crystal	space group	case	functional	computed electronic band gap [eV]
InAl₃BAs₅	R3m	(112̄0) surface plane, film 5.9 angstroms in thickness	TASK	0.61
Al3InN4	Amm2	-	LDA	2.08
Cs3RbNa2As2	P3m1	(11-20) surface, 5.4 Å film	WC	0.37
Hf₂CrN₃	I4/mmm	(001) surface plane, film 6.6 angstroms in thickness	MS-B86bl	0.00
YPtPdIn	F4̄3m	-	rVV10	0.00
GaSF	P3m1	sheet, 2-layer-thick film	HISS	1.71
CsRbCdSnTe₄	I222	-	HSE06	1.71
Mo₄S₂Te₅Se	Pm	-	HSE06	1.12
CaSn₂Te₃	P3̄m1	(112̄0) surface plane, film 11.1 angstroms in thickness	HISS	0.85
Pb₂CdSeTe₂	Imm2	(100) surface plane, film 8.7 angstroms in thickness	vdW-DF2	0.40
YNiAlGa	Cmc2₁	-	HSE06	0.00
SrAu5Zn	I-4m2	(100) surface, 7.1 Å film	HSE06	0.00
LiZrSe₂	-	(11-20) film, film thickness ~11 Å	vdW-DF-C09	0.00
GaSnBi	-	(110) film, t ≈ 12 Å, outermost Ga atoms replaced with In	HSE06	0.00
LaPt₂SnP	P4/nmm	(110) surface plane, film 6.7 angstroms in thickness	HSE06	0.00
Cs₃RbGe₂Cl₆Br₂	Amm2	-	evGW0@r2SCAN	2.84
SrIn2SnO6	R-3	(11-20) surface, 5.5 Å film	HISS+SOC	4.08
PdNiAu₆	I4/mmm	-	HISS	0.00
Y₄SeS₂	R3̄m	(101̄1) surface plane, film 16.6 angstroms in thickness	BEEF-vdW	0.00
Zr2CoS4	Cm	(010) surface, 5.4 Å film	HSE06	0.00
ZrVMo₂N₄	P2/m	-	PBEsol+DMFT	0.00
ordered Hf₀.₆Ti₀.₄C	Immm	-	optB88-vdW	0.00
KScTi2O6	C2/c	(001) surface, 8.8 Å film	r²SCAN	3.77
KPbP	P6₃mc	(112̄0) surface plane, film 8.3 angstroms in thickness	SCAN+rVV10	0.52
lanarkite (Pb₂SO₅)	-	-	sX-LDA	3.90
Ti₄InSbN₂	P6̄m2	(112̄0) surface plane, film 4.7 angstroms in thickness	HSE06	0.00
ScIn₂GaN₄	Cm	-	r2SCAN-L	1.29
Cu₂GeSSe₂	Cm	-	HSE06	0.00
Mg₂SnO₄ (magnesium orthostannate)	Pbam	-	r2SCAN+D3(BJ)-ATM	3.81
Ni8SnAs2	P-1	(001) surface, 6.0 Å film	r²SCAN	0.00
HfZr₃SiC₂	Cmcm	-	HSE06	0.00
Mn₃Ni	I4/mmm	(100) surface plane, film 3.5 angstroms in thickness	HISS	0.00